First-principles data

Compound  Symmetry  System  Method  Remark  Result
Ta2ScLuO8  #82  -  WC  doubtful: it includes the strain energy of another functional's geometry  energy of formation -3.22 eV per atom
Ga2TeSe  R3m  -  MACE-MPA-0+D3(BJ) (machine-learned potential)  -  lowest optical phonon at the zone centre (negative if imaginary) 51.15 cm⁻¹
RuSc  #221  on the lattice of ScPt  r²SCAN  -  bulk modulus 107 GPa
GaSb (gallium antimonide)  #119  -  SCAN  -  density of states within about 0.2 eV of the Fermi level 0.390 states/eV per atom; mean Fermi velocity 12.31 10⁵ m/s
SnHfSSe3  #156  -  r²SCAN  -  calculated smallest direct gap 1.267 eV
Ga2Al3BN6  Cm  -  SevenNet-0 (machine-learned potential)  -  volume 10.1 Å³ per atom
ordered SnS1.5Se0.5  #26  -  HSE06@PBE  -  calculated smallest direct gap 1.535 eV
LaCuOSe (lanthanum copper oxyselenide)  #129  -0.8% biaxial strain in the (001) plane  PBEsol  without LO-TO splitting  top optical phonon 447 cm⁻¹